DFT results

DFT (PBEsol) predicts that a (10-11)-oriented slab of Na$_2$Li$_2$PbSb$_2$ (film thickness ~8 Å, plane indexed on the ordered lattice) has an E$_{vac}$ − E$_{VBM}$ of 3.73 eV.
DFT (r2SCAN) predicts that tetragonal Mg$_2$CdN$_2$ (110) (space group I4/mmm) (thickness t = 8.8 Å) has an E$_{vac}$ − E$_{VBM}$ of 4.28 eV.
DFT (PBEsol) gives a (111)-oriented slab of CeO$_2$ (≈9 Å thick, O → Se substitution at the outermost O sites) an E$_{vac}$ − E$_{VBM}$ of 6.71 eV.
DFT (PBEsol) gives monoclinic La$_2$Ti$_2$O$_7$ (110) (space group C2/m) (thickness t = 11.6 Å) an E$_{vac}$ − E$_{VBM}$ of 6.11 eV.
DFT (r2SCAN) predicts that orthorhombic AgSbS (100) (space group Pnma) (thickness t = 12.3 Å) has an E$_{vac}$ − E$_{VBM}$ of 4.85 eV.
hybrid DFT (HSE06) gives a sheet of HfSnPtS6 an E$_{vac}$ − E$_{VBM}$ of 7.20 eV.
GAM gives trigonal Ga$_2$AlAs$_3$ (10-10) (space group P31m) (thickness t = 18.0 Å) an E$_{vac}$ − E$_{VBM}$ of 4.91 eV.
DFT (LDA) predicts that monoclinic CaLaAgTe$_3$ (010) (space group P2$_1$/m) (thickness t = 8.7 Å) has an E$_{vac}$ − E$_{VBM}$ of 5.03 eV.
DFT (r2SCAN) gives tetragonal NaLi$_2$CrO$_4$ (100) (space group I-42m) (thickness t = 5.0 Å) an E$_{vac}$ − E$_{VBM}$ of 4.33 eV.
HISS predicts that the $\mathrm{Se_{I}}$ defect in a sheet of CaI$_2$ (1/24 substitution) (remark: doubtful) has an E$_{vac}$ − E$_{VBM}$ of 7.71 eV.
r2SCAN+D3(BJ) predicts that a 2D sheet of ThLi2Br6 (space group P-31m) (1 layer thick) has an E$_{vac}$ − E$_{VBM}$ of 7.88 eV.
WC predicts that the (010) surface of BaCuBiTe3 (space group P21/m) (8.8 Å film) has an E$_{vac}$ − E$_{VBM}$ of 4.28 eV.